First-principles data

Formula & Symmetry & Method & Magnetic moment [μ_B/atom] \\
\hline
orthorhombic SnICl & Pnma & rev-vdW-DF2 & 0.0 \\
monoclinic Ca$_2$PdV$_2$O$_8$ & P2$_1$/c & r2SCAN+rVV10 & 0.0 \\
ScZr6NbN8 & Fm-3m & DFT (PBEsol) & 0.0 \\
cubic CsNa$_4$Ba & F$\bar{4}$3m & r2SCAN meta-GGA & 0.0 \\